Computed values

Formula; System; Theory; Remark; Result
SiOCH, modeled as methylated amorphous SiO2 with 2.8 Si-CH3 and 1.4 OH per nm²; "reaction Ru(tmm)(CO)3 → Ru(tmm)(CO)2* + CO (Ru(tmm)(CO)3 = tricarbonyl(trimethylenemethane)ruthenium) at a full inhibitor layer of butyl(dimethylamino)dimethylsilane (bound by SiMe2(nBu)(NMe2) + H* → SiC6H15* + C2H7N; 0.7 per nm²), at a gas pressure of 10 Pa, in a 1.45 nm² simulation cell"; transition-state theory on optB88-vdW//r²SCAN+rVV10; "not checked against measurements; from a constrained structure, not a true saddle; one patch of a glass that a learned potential made; the slab may have a lower form; with estimated vibrations"; "log10 of the net rate per site in s⁻¹, ignoring competing reactions (150 °C) -15.7; log10 of the net rate per site in s⁻¹, ignoring competing reactions (250 °C) -12.6; log10 of the net rate per site in s⁻¹, ignoring competing reactions (350 °C) -10.6"
amorphous Si3N4 with 4.3 NH2 and 4.3 NH per nm²; "reaction [C6H5S]* + MoO2Cl2 → Cl* + [C6H5S]MoO2Cl at a full inhibitor layer of benzenethiol (bound by PhSH + NH2* → C6H5S* + NH3; 3.4 per nm²), less one molecule per cell,, 1.16 nm² cell, gas at 10 Pa"; transition-state theory on ωB97M-V//r²SCAN+rVV10; "not checked against measurements; its edge-sharing tetrahedra may be unusually reactive; one patch of a glass that a learned potential made; the slab has a lower form; with estimated vibrations"; "log10 of the net rate per site in s⁻¹, ignoring competing reactions (250 °C) -11.7; log10 of the net rate per site in s⁻¹, ignoring competing reactions (400 °C) -9.1; log10 of the net rate per site in s⁻¹, ignoring competing reactions (550 °C) -7.5"
clean Cu(111); "reaction Ru(EtCp)2 → C14H17Ru* + H* (by C-H scission; Ru(EtCp)2 = bis(ethylcyclopentadienyl)ruthenium) at a full inhibitor layer of HCOOH (bound by HCOOH → CHO2* + ½ H2; 6.7 per nm²), at a gas pressure of 10 Pa, in a 1.48 nm² simulation cell"; transition-state theory on rev-vdW-DF2//r²SCAN+rVV10; "not checked against measurements; an unconfirmed saddle; assumes that the H is carried off; the inhibitors move aside, over an unknown barrier; with estimated vibrations"; "log10 of the net rate per site in s⁻¹, ignoring competing reactions (150 °C) -21.0; log10 of the net rate per site in s⁻¹, ignoring competing reactions (250 °C) -17.1; log10 of the net rate per site in s⁻¹, ignoring competing reactions (350 °C) -14.4"
clean Ru(0001); "reaction Ru(EtCp)2 → C14H17Ru* + H* (by C-H scission; Ru(EtCp)2 = bis(ethylcyclopentadienyl)ruthenium) at a full inhibitor layer of 2,2,6,6-tetramethyl-3,5-heptanedione (enol) (bound by Hthd → C11H19O2* + ½ H2; 1.9 per nm²), at a gas pressure of 10 Pa, in a 1.57 nm² simulation cell"; transition-state theory on optB88-vdW//r²SCAN+rVV10; "not checked against measurements; an unconfirmed saddle; assumes that the H is carried off; with estimated vibrations"; "log10 of the net rate per site in s⁻¹, ignoring competing reactions (150 °C) -11.1; log10 of the net rate per site in s⁻¹, ignoring competing reactions (250 °C) -9.3; log10 of the net rate per site in s⁻¹, ignoring competing reactions (350 °C) -8.1"
amorphous HfO2 surface with an OH density of 6.7 nm⁻²; "reaction C6H12BO3* + H* → C6H13BO3 at a full inhibitor layer of pinacolborane (bound by HBpin + H* → BC6H12O2* + H2; 3.3 per nm²), in-plane cell area 1.19 nm²"; transition-state theory on optB88-vdW//r²SCAN+rVV10; "r2SCAN+rVV10 missed its lab check on layers' densities and losses; one patch of a glass that a learned potential made; the loss may only thin the layer"; "log10 of the net rate per site in s⁻¹, ignoring competing reactions (150 °C) -8.7; log10 of the net rate per site in s⁻¹, ignoring competing reactions (250 °C) -3.5; log10 of the net rate per site in s⁻¹, ignoring competing reactions (350 °C) -0.1; log10 of the net rate per site in s⁻¹, ignoring competing reactions (450 °C) 2.4"
buckled-dimer p(2×2) phase of the clean (100) face of germanium; reaction AsH3 → AsH2* + H*, at a gas pressure of 10 Pa, in a 1.28 nm² simulation cell; transition-state theory on rev-vdW-DF2//r²SCAN+rVV10; "this method missed its lab check on sticking probabilities; a by-product's leaving isn't counted; a lower path may exist; the product can fall back, so it assumes a further step that takes 1 s"; "log10 of the net rate per site in s⁻¹, ignoring competing reactions (150 °C) 2.5; log10 of the net rate per site in s⁻¹, ignoring competing reactions (250 °C) -0.1; log10 of the net rate per site in s⁻¹, ignoring competing reactions (350 °C) -1.9; log10 of the net rate per site in s⁻¹, ignoring competing reactions (450 °C) -3.2"
clean Mo(110); "reaction InMe3 → InCH3* + CH3* + CH3* (in which further bonds part too; InMe3 = trimethylindium), at a gas pressure of 10 Pa, in a 1.12 nm² simulation cell"; transition-state theory on r²SCAN+rVV10; "this method missed its lab check on sticking probabilities; an upper limit; no saddle was found; other bonds change too"; "log10 of the net rate per site in s⁻¹, ignoring competing reactions (150 °C) 4.3; log10 of the net rate per site in s⁻¹, ignoring competing reactions (250 °C) 4.3; log10 of the net rate per site in s⁻¹, ignoring competing reactions (350 °C) 4.2; log10 of the net rate per site in s⁻¹, ignoring competing reactions (450 °C) 4.2"
amorphous Ta2O5 surface with an OH density of 4.7 nm⁻²; reaction Mo(CO)6 → Mo(CO)5* + CO, at a gas pressure of 10 Pa, in a 1.27 nm² simulation cell; transition-state theory on ωB97M-V//r²SCAN+rVV10; "r2SCAN+rVV10 missed its lab check on sticking probabilities; one patch of a glass that a learned potential made; the slab has a lower form"; "log10 of the net rate per site in s⁻¹, ignoring competing reactions (150 °C) -5.8; log10 of the net rate per site in s⁻¹, ignoring competing reactions (250 °C) -4.8; log10 of the net rate per site in s⁻¹, ignoring competing reactions (350 °C) -4.1; log10 of the net rate per site in s⁻¹, ignoring competing reactions (450 °C) -3.5"
clean Rh(111); reaction aniline → NHPh* + H* (by N-H scission), at a gas pressure of 10 Pa, in a 0.99 nm² simulation cell; transition-state theory on r²SCAN+rVV10; "this method missed its lab check on sticking probabilities; assumes that the H is carried off; r2SCAN+rVV10's magnetism here may be an artefact"; "log10 of the net rate per site in s⁻¹, ignoring competing reactions (150 °C) 3.1; log10 of the net rate per site in s⁻¹, ignoring competing reactions (250 °C) 4.3; log10 of the net rate per site in s⁻¹, ignoring competing reactions (350 °C) 4.3; log10 of the net rate per site in s⁻¹, ignoring competing reactions (450 °C) 4.3"
bare C54-TiSi2(001); "reaction Ru(dmbd)(CO)3 → C9H9O3Ru* + H* (by C-H scission; Ru(dmbd)(CO)3 = tricarbonyl(2,3-dimethylbutadiene)ruthenium), 1.57 nm² cell, gas at 10 Pa"; transition-state theory on optB88-vdW//r²SCAN+rVV10; "r2SCAN+rVV10 missed its lab check on sticking probabilities; assumes that the H is carried off; other bonds change too; the slab has a lower form"; "log10 of the net rate per site in s⁻¹, ignoring competing reactions (150 °C) -0.2; log10 of the net rate per site in s⁻¹, ignoring competing reactions (250 °C) 2.0; log10 of the net rate per site in s⁻¹, ignoring competing reactions (350 °C) 3.4; log10 of the net rate per site in s⁻¹, ignoring competing reactions (450 °C) 4.0"
wurtzite CoO(0001) with 5.7 bridging OH per nm² (a model of cobalt's native oxide); reaction O-H* + SiMe3(NMe2) → O-SiMe3* + HNMe2 (SiMe3(NMe2) = (dimethylamino)trimethylsilane), 1.40 nm² cell, gas at 10 Pa; transition-state theory on optB88-vdW//r²SCAN+rVV10; "r2SCAN+rVV10 missed its lab check on sticking probabilities; a lower path may exist; the saddle may be that of another motion; this method nearly closes the oxide's gap; with estimated vibrations"; "log10 of the net rate per site in s⁻¹, ignoring competing reactions (150 °C) -2.1; log10 of the net rate per site in s⁻¹, ignoring competing reactions (250 °C) -2.2; log10 of the net rate per site in s⁻¹, ignoring competing reactions (350 °C) -2.2; log10 of the net rate per site in s⁻¹, ignoring competing reactions (450 °C) -2.2"
clean W(110); "reaction HfCp(NMe2)3 → C11H22HfN3* + H* (by C-H scission; HfCp(NMe2)3 = (cyclopentadienyl)tris(dimethylamido)hafnium) at a full inhibitor layer of acetylacetone (enol) (bound by Hacac → C5H7O2* + ½ H2; 2.7 per nm²), at a gas pressure of 10 Pa, in a 1.48 nm² simulation cell"; transition-state theory on r²SCAN+rVV10; "not checked against measurements; a product has no bond to the surface, and might desorb; assumes that the H is carried off; with estimated vibrations"; "log10 of the net rate per site in s⁻¹, ignoring competing reactions (150 °C) -25.6; log10 of the net rate per site in s⁻¹, ignoring competing reactions (250 °C) -22.1; log10 of the net rate per site in s⁻¹, ignoring competing reactions (350 °C) -19.6"
amorphous Al2O3 surface with an OH density of 7.2 nm⁻²; "reaction [C4H9O3P]H* + Mo(NtBu)2(NMe2)2 → [C4H9O3P]Mo(NtBu)2(NMe2)* + HNMe2 (Mo(NtBu)2(NMe2)2 = bis(tert-butylimido)bis(dimethylamido)molybdenum) at a full inhibitor layer of butylphosphonic acid (bound by BuPO3H2 + OH* → PC4H10O3* + H2O; 5.4 per nm²), at a gas pressure of 10 Pa, in a 1.11 nm² simulation cell"; transition-state theory on rev-vdW-DF2//r²SCAN+rVV10; "not checked against measurements; a chelated product may be lower; crowded by its periodic images; one patch of a glass that a learned potential made; the reference layer relaxed to a lower form; the slab has a lower form; with estimated vibrations"; "log10 of the net rate per site in s⁻¹, ignoring competing reactions (150 °C) -9.3; log10 of the net rate per site in s⁻¹, ignoring competing reactions (250 °C) -8.2; log10 of the net rate per site in s⁻¹, ignoring competing reactions (350 °C) -7.4"
a-MoO3 with 4.1 OH/nm² (Mo native oxide model); reaction Mo(cht)(CO)3 → Mo(cht)(CO)2* + CO (Mo(cht)(CO)3 = tricarbonyl(cycloheptatriene)molybdenum), at a gas pressure of 10 Pa, in a 1.46 nm² simulation cell; transition-state theory on r²SCAN+rVV10; "this method missed its lab check on sticking probabilities; an electron probably moves on adsorption; an upper limit; from a constrained structure, not a true saddle; one patch of a glass that a learned potential made; with estimated vibrations"; "log10 of the net rate per site in s⁻¹, ignoring competing reactions (150 °C) 3.3; log10 of the net rate per site in s⁻¹, ignoring competing reactions (250 °C) 2.7; log10 of the net rate per site in s⁻¹, ignoring competing reactions (350 °C) 2.2; log10 of the net rate per site in s⁻¹, ignoring competing reactions (450 °C) 1.7"
amorphous TiO2 surface with an OH density of 4.1 nm⁻²; "reaction O-H* + MoCl5 → O-MoCl4* + HCl at a full inhibitor layer of aniline (bound by aniline + OH* → C6H6N* + H2O; 2.7 per nm²), less one molecule per cell,, at a gas pressure of 10 Pa, in a 1.46 nm² simulation cell"; transition-state theory on optB88-vdW//r²SCAN+rVV10; "not checked against measurements; from a constrained structure, not a true saddle; its electronic state is in doubt; one patch of a glass that a learned potential made; the products lie above the transition state; with estimated vibrations"; "log10 of the net rate per site in s⁻¹, ignoring competing reactions (250 °C) 4.1; log10 of the net rate per site in s⁻¹, ignoring competing reactions (400 °C) 4.1; log10 of the net rate per site in s⁻¹, ignoring competing reactions (550 °C) 3.9"
a-WO3 surface (4.1 OH nm⁻²) representing the native oxide of tungsten; "reaction Hf(NMe2)4 → HfC8H24N4(H2)* (in which the surface's O-H bond parts, with what it took from the surface in brackets; Hf(NMe2)4 = tetrakis(dimethylamido)hafnium) at a full inhibitor layer of acetic acid (bound by AcOH + OH* → C2H3O2* + H2O; 3.4 per nm²), less one molecule per cell,, at a gas pressure of 10 Pa, in a 1.46 nm² simulation cell"; transition-state theory on HSE06-D3(BJ)//r²SCAN+rVV10; "not checked against measurements; one patch of a glass that a learned potential made; with estimated vibrations"; "log10 of the net rate per site in s⁻¹, ignoring competing reactions (150 °C) 0.6; log10 of the net rate per site in s⁻¹, ignoring competing reactions (250 °C) -0.5; log10 of the net rate per site in s⁻¹, ignoring competing reactions (350 °C) -1.3"